Within r2SCAN, a rhenium atom occupying a titanium lattice site in Ti3SiC2 (P6_3/mmc) (lowest-energy inequivalent site) is found to have a Bader charge of Re of 0.46 e, a magnetic moment of Re of 0 μB, a relaxation volume of -3.9 Å³, a shortest Re-C distance of 2.10 Å and a shortest Re-Si distance of 2.62 Å.

A rhenium–vacancy defect pair (Re_W–v_Se) in 2H-WSe2 (P6_3/mmc) (2H polytype, at the measured lattice, charge -1, atom: Re with 5 Se at 2.47 to 2.50 Å, part of the defect) was studied in r2SCAN, where its Bader charge of Re (ground state) equals 0.41 e.